{"compound": "SnSi₇", "space_group": "P4̄m2", "system": "(001)-plane biaxial strain: +1.2%", "method": "PBE0", "computed smallest direct gap [eV]": 1.628}
{"compound": "Y₂CoPtC", "space_group": "P4/mmm", "method": "HSE06", "computed band gap [eV]": 0.00}
{"compound": "TlF", "space_group": "P4/nmm", "system": "pressurized to 1 GPa", "method": "r2SCAN+rVV10", "remark": "without LO-TO splitting", "highest zone-center phonon frequency [cm⁻¹]": 237}
{"compound": "BaSr2Cu", "space_group": "P4mm", "method": "HSE06", "density of states within about 0.2 eV of the Fermi level [states/eV per atom]": 0.919}
{"compound": "Ca₂SiGeO₆", "space_group": "Fm3̄m", "method": "LDA", "computed band gap [eV]": 2.12}
{"compound": "La3Y3Al2C2", "space_group": "Fmmm", "method": "LAK", "remark": "doubtful: it includes the strain energy of another functional's geometry", "formation energy [eV per atom]": -0.38}
{"compound": "Pb₃Ge₂Se₂Te₃", "space_group": "Imm2", "system": "at the lattice parameters of Pb₃Sn₂Se₂Te₃", "method": "HSE06", "computed smallest direct gap [eV]": 0.957}
{"compound": "CdZn₃SeTe₃", "space_group": "Pmm2", "system": "at the lattice parameters of MgZn₃SeTe₃", "method": "r²SCAN", "lowest optical phonon at the zone centre (negative if imaginary) [cm⁻¹]": 44.42, "mean electronic relative permittivity": 7.487, "long-wavelength refractive index (mean over directions)": 2.736}